DFT results

LDA predicts that Mg2SnGeN4 [Pmn21] has a volume of 12.6 Å³ per atom.